Computed values

Compound  Symmetry  Case  Functional  Remark  Result
SiOCH, modeled as methylated amorphous SiO2 with 2.8 Si-CH3 and 1.4 OH per nm²  -  reaction O-H* + HfCpCl3 → O-HfCl3* + CpH (HfCpCl3 = trichloro(cyclopentadienyl)hafnium), 1.45 nm² cell, gas at 10 Pa  transition-state theory on rev-vdW-DF2//r2SCAN+rVV10  this method missed its lab check on sticking probabilities; one patch of a glass that a learned potential made; the slab may have a lower form; with estimated vibrations  log k (base 10, k in s⁻¹) for the surface reaction from the adsorbed state at 250 °C 3.8
gas-phase reaction e + TaH2F3 → TaHF3 + H⁺ + 2e  -  -  CCSD(T)//ωB97X-D3(BJ)  not checked against measurements  E_th (thermochemical, 0 K) 16.43 eV
the reaction HCHO* → CH2* + O* on Mo/N-terminated β-Mo2N(001)  -  -  rev-vdW-DF2  not checked against measurements  reaction energy with each species adsorbed separately -0.47 eV
bare Cu(111)  -  B atom (in BBr2; bonded to 2 Br, and to 3 Cu of the surface) of reacted BBr3 (split into BBr2 (on Cu) and Br (on Cu)), coverage 1.14 per nm²  PBEsol ΔSCF on r2SCAN+rVV10 geometries  not checked against measurements; other products may be lower  ΔBE(B 1s) vs. B bonded to 3 Br in gas-phase BBr3, after adding the work function Φ of the adsorbate-free surface -4.01 eV
4H-SiC  -  H substituting for C (H_C), 4H polytype, quasi-cubic (k) C site, charge +1, H relaxed off the site  DFT-r2SCAN  -  on-site force constant of H along the softest direction 2.4 eV/Å²; H self-force constant in the principal direction of intermediate stiffness 3.1 eV/Å²; largest eigenvalue of the on-site force-constant matrix of H 11.3 eV/Å²
amorphous In-Ga-Zn oxide (In:Ga:Zn = 5:1:3)  -  O atom (bonded to 2 In and 2 Zn; 3.08 Å from the defect) at an O vacancy holding one H (charge +1; as H on metal; the missing O was bonded to 2 In, 1 Ga and 1 Zn; nearest metals In at 2.0 Å, In at 2.2 Å, Zn at 2.5 Å, Ga at 2.8 Å and Zn at 3.6 Å)  LAK on r2SCAN geometries  such values missed their lab check; a learned potential made the glass; the structure isn't a minimum in HSE06  ¹⁷O quadrupolar coupling constant C_Q -1.83 MHz
otherwise clean adatom-terminated Ge(111)(2×2)  -  reaction Cl* + H* → HCl(g) (recombinative desorption) at an adatom and the nearest rest atom (Ge-Cl and Ge-H), 1.66 nm² cell  r2SCAN+rVV10  -  change in activation barrier due to zero-point energy -0.11 eV; ZPE(separated products) − ZPE(initial state) -0.06 eV
amorphous InGaZnO_x (In/Ga/Zn molar ratio 2/2/1)  -  O atom (bonded to 3 In and 1 Zn at 2.00 to 2.37 Å), defect-free, quenched sample 7  r2SCAN with semicore states  such values missed their lab check; a learned potential made the glass  ¹⁷O quadrupolar coupling constant C_Q -1.49 MHz
H-passivated Si(001)-(2×1) with +1.5% biaxial in-plane strain  -  reaction PH3(g) + H* → PH2* + H2(g) (exchange with a surface group; the two bonds swap partners) at a surface Si atom, 2.44 nm² cell  r2SCAN+rVV10  -  transition-state interatomic distance of the P–Si bond made in the reaction 2.35 Å; d(H–H) at the TS (bond formed) 1.27 Å; d(P–H) at the TS (bond cleaved) 1.54 Å; d(Si–H) at the TS (bond cleaved) 1.80 Å; lower bound on ν_imag at the transition state 1376 cm-1
clean W(110)  -  H2 adsorbed on a full inhibitor layer of butanethiol (bound by BuSH → C4H9* + S* + ½ H2; 2.7 per nm²), 1.48 nm² cell  transition-state theory on rev-vdW-DF2//r2SCAN+rVV10  r2SCAN+rVV10 missed its lab check on layers' densities and losses  lg(k_des/s⁻¹), molecular desorption, T = 150 °C 12.2; lg(k_des/s⁻¹), molecular desorption, T = 250 °C 12.2; lg(k_des/s⁻¹), molecular desorption, T = 350 °C 12.2; lg(k_des/s⁻¹), molecular desorption, T = 450 °C 12.1
amorphous InGaZnO4 surface bearing 6.9 OH groups per nm²  -  reaction O-H* + HfCl4 → O-HfCl3* + HCl, 1.16 nm² cell  ωB97M-V//r2SCAN+rVV10  r2SCAN+rVV10 missed its lab check on barriers; includes a rearrangement of the surface; one patch of a glass that a learned potential made; the adsorbed molecule has a nearly broken bond; the slab has a lower form  ΔE‡ (from the adsorbed state) 1.67 eV
the gas-phase reaction GaMe2(OiPr) + HF → GaMeF(OiPr) + CH4  -  -  PBE0-D3(BJ)  -  transition-state imaginary wavenumber (magnitude) 978 cm-1; TS F-H bond distance (cleaving bond) 1.142 Å; TS Ga-C bond distance (cleaving bond) 2.145 Å; R_TS(C-H) for bond formation 1.438 Å; R_TS(Ga-F) for bond formation 2.054 Å
antipolar orthorhombic (Pbca) Hf0.5Zr0.5O2 with Ge on 6.25% of the cation sites  -  clamped to the polar phase's (111) plane at -2% biaxial strain, in its own lowest orientation, one quasi-random Hf15Zr15Ge2O64 cell  DFT (LDA)  not checked against measurements  shortest lattice parameter of the pseudocubic cell 4.929 Å; intermediate axis length of the pseudocubic unit cell 4.970 Å; length of the longest pseudocubic cell edge 5.150 Å
gas-phase reaction Rh(EtCp)(cod) → Rh(CH3)(cod) + cyclo[C(CH2)CHCHCHCH]  -  cod: 1,5-cyclooctadiene  rev-vdW-DF2//PBE0-D3(BJ)  the same calculation in ωB97M-V missed its lab check on main-group barriers; the saddle lies below the separated products; a bond opens before this saddle, over an unknown barrier  activation enthalpy at 298 K (one step) 249.6 kJ/mol
the reaction (Cp)* → cyclo[CCHCHCHCH]* + H* on Mo(110)  -  -  harmonic transition-state theory on r2SCAN+rVV10//rev-vdW-DF2  the same calculation in rev-vdW-DF2 missed its lab check on barriers  log10 of the forward rate constant in s⁻¹ at 200 °C 6.2; log10 of the forward rate constant in s⁻¹ at 300 °C 7.4; log10 of the forward rate constant in s⁻¹ at 400 °C 8.2; log10 of the site-normalized backward rate constant in s⁻¹ at unit coverages, 300 °C 3.0
AlBr3 adsorbed on Al-terminated Al3Ta(110)  -  -  detailed balance with unit sticking on rev-vdW-DF2  this method missed its lab check on binding energies  base-10 logarithm of the desorption rate constant in s⁻¹ at 200 °C -8.3; base-10 logarithm of the desorption rate constant in s⁻¹ at 300 °C -4.0; base-10 logarithm of the desorption rate constant in s⁻¹ at 400 °C -1.0
gas-phase reaction e + SnFCl2 → SnCl2 + F⁺ + 2e  -  -  ωB97M-V//ωB97X-D3(BJ)  not checked against measurements  E_th (thermochemical, 0 K) 20.31 eV
Ta3PbS6  P63/mcm  r2SCAN structure  r2SCAN+SOC + Boltzmann transport with a constant mean free path  not checked against measurements  Δρ_⊥/ρ_0 (orbital, averaged over three axes, Bλ = 100 T·nm) 2.3 %; Δρ_⊥/ρ_0 (orbital, averaged over three axes, Bλ = 1000 T·nm) 67 %; orbital LMR at B × MFP = 100 T nm (mean of three axes) 0.055 %; orbital LMR at B × MFP = 1000 T nm (mean of three axes) 0.53 %
amorphous indium-zinc oxide (1:3 In:Zn)  -  O atom (neighbours Zn at 1.89 Å (which has 4 O), Zn at 1.94 Å (4 O), Zn at 1.98 Å (4 O), Zn at 2.08 Å (4 O)), defect-free, quenched sample 2, 1 eV broadening, energy scale calibrated to ZnO's measured peak  r2SCAN with a full core hole  not checked against measurements; a learned potential made the glass  peak absorption cross section at the oxygen K edge (1st peak out of 3) 1.18 Mb; O K-edge XANES peak height (absolute cross section, 2nd of 3 peaks) 1.00 Mb; peak absorption cross section σ_peak at the oxygen K edge (3rd peak out of 3) 0.49 Mb
Si2N2O layer on the (001) surface of silicon  -  O atom (bonded to 2 Si at 1.61 to 1.66 Å with an angle of 132°; 0.1 Å into the Si from the interface) in a stack  r2SCAN ΔSCF on HSE06 geometries  atoms' shifts narrowly missed their lab check; one small model of the interface; includes this model's interface dipole  ΔE_B(O 1s) referenced to the average line position inside the a-Si2N2O layer 0.20 eV
Zn-doped polar orthorhombic Hf0.5Zr0.5O2 (Pca2₁) with Zn on 3.12% of cation sites and charge-compensating vacancies on 1.56% of O sites  -  (111) film at -2% biaxial strain, one quasi-random Zr16Hf15ZnO63 cell  r2SCAN+rVV10  not checked against measurements  a-axis lattice parameter 5.201 Å; cell length b 5.010 Å; c-axis length 5.043 Å
the asymmetric 52.2° grain boundary (5 -11 3)/(-5 -9 7) (Σ31) in CsCl-type IrAl  -  -  LAK + Landauer transport  the same calculation in r2SCAN missed its lab check on pure metals' clean boundaries; may depend on the cell's size; a form of nearly equal energy has another resistance; may not be converged  specific resistance (resistance × area) 11.8 fΩ m²; 1 − T̄ for electrons incident from the (5 -11 3) grain (T̄ = mean transmission probability) 77.0 %; 1 − T̄ for electrons incident from the (-5 -9 7) grain (T̄ = mean transmission probability) 77.1 %; conductance per area from the Landauer formula 0.06518 ×10¹⁵ S/m²
bulk LaF3 crystal  P-3c1  etch reaction LaF3(s) + HI(g) → LaF2I(g) + HF(g)  r2SCAN+rVV10  -  overall reaction energy per removed atom 4.54 eV
NH2OH + Si(OH)3(OSiF3) reaction yielding SiF3(ONH2) + Si(OH)4 in water  -  undissociated molecules at 1 mol/L in pure water, no explicit solvent  r2SCAN-D4/SMD//B3LYP-D4  checked against only a few measurements  free energy of reaction ΔG_r (T = 25 °C) 16.4 kJ/mol
pristine (100) surface of TiN  -  reaction [C4H9S]* + MoCp2H2 → H* + [C4H9S]MoH(C5H5)2 (MoCp2H2 = bis(cyclopentadienyl)dihydridomolybdenum) at a full inhibitor layer of butanethiol (bound by BuSH → C4H9S* + ½ H2; 5.6 per nm²), 1.78 nm² cell, gas at 10 Pa  transition-state theory on rev-vdW-DF2//r2SCAN+rVV10  not checked against measurements; from a constrained structure, not a true saddle; the final products' energy is unknown; the reference layer relaxed to a lower form; with estimated vibrations  log10 of the site-normalized net reaction rate in s⁻¹ at 150 °C, with competing channels neglected -52.6; log10 of the site-normalized net reaction rate in s⁻¹ at 250 °C, with competing channels neglected -42.7; log10 of the site-normalized net reaction rate in s⁻¹ at 350 °C, with competing channels neglected -36.0
amorphous indium-gallium oxide (3:1 In:Ga)  -  O atom (bonded to 4 In; 3.76 Å from the defect) at interstitial H (charge -1; as H on metal; nearest metals In at 1.7 Å, Ga at 2.3 Å, In at 3.0 Å, Ga at 3.2 Å and Ga at 3.2 Å)  DFT-r2SCAN  not checked against measurements; a learned potential made the glass; the structure isn't a minimum in HSE06; usually not the lowest form at this charge; includes a lasting rearrangement of the glass; without the cell's charged background, about 0.2 eV higher per unit of positive charge; with the core hole its sign may differ  initial-state ΔBE(O 1s) vs. the O mean in the defect-free film 0.21 eV; initial-state contribution to the O 1s binding energy shift, referenced to the same atom with no defect present 0.11 eV
SiO2 on the polar planes of SiC (4H polytype, model 4)  -  added N atom (bonded to 3 C at 1.56 to 1.57 Å; 0.9 Å into the 4H-SiC from the interface at the Si face (0001) of 4H-SiC) at a C dangling bond (backed by three C, a C on a Si site of the top layer) with N in place of the C (charge 0; 0.9 Å into the 4H-SiC from the interface at the Si face (0001) of 4H-SiC) in a stack  HSE06 ΔSCF  atoms' shifts narrowly missed their lab check; one small model of the interface  nitrogen 1s photoelectron binding energy E_b below the 4H-SiC valence-band top, calibrated to one experimental reference line 397.62 eV
gas-phase ion-pair formation e⁻ + Mo(PhEt)(CO)3 → Mo(CO)3⁻ + PhEt⁺ + e⁻  -  PhEt: ethylbenzene  B2GP-PLYP-D3(BJ)//ωB97X-D3(BJ)  not checked against measurements  E_th (thermochemical, 0 K) 10.36 eV
O-vacancy defect near the interface of an amorphous Al2O3 film on amorphous In3GaZn2O8  -  0.6 Å into the amorphous In3GaZn2O8 from interface 2, total charge 0, reaction: the O vacancy + H2 → 2 H on its cations  r2SCAN + harmonic transition-state theory  one path at one site in one model; more than one step, with one saddle converged; a lower spin state wasn't relaxed; only H's modes are counted; no tunnelling; not checked against measurements  k_f,H/k_f,D at 125 °C 3.1; k_f,H/k_f,D at 400 °C 2.4
Al2O3  R-3c  cleavage along the (11-20) plane, corundum-type structure, cut between atomic planes 0.54 Å apart, with O outermost on both sides  DFT-r2SCAN  not checked against measurements  relaxed work of separation W_sep in the 1×1 surface cell (both surfaces combined) 4.58 J m⁻²; unrelaxed cleavage energy (total for both faces) 6.07 J m⁻²; σ_max of the rigid traction–separation curve 49.7 GPa; critical opening δ_c at peak cohesive stress 0.45 Å; unrelaxed work of separation per bond broken 1.69 eV
cyclo[CCHCHCHCHCH] adsorbed on Al-terminated RuAl(100) precovered with 7.4 Al per nm²  -  1.07 nm² cell  rev-vdW-DF2  -  q_ads (Bader) -0.85 e; adsorbate-induced work function change 0.03 eV; highest harmonic vibrational frequency of the adsorbate 3089 cm-1
gas-phase dissociative ionization e⁻ + GeH2(NCMe) → GeH(NCMe) + H⁺ + 2 e⁻  -  NCMe: acetonitrile  CCSD(T)//ωB97X-D3(BJ)  not checked against measurements  E_th (thermochemical, 0 K) 16.55 eV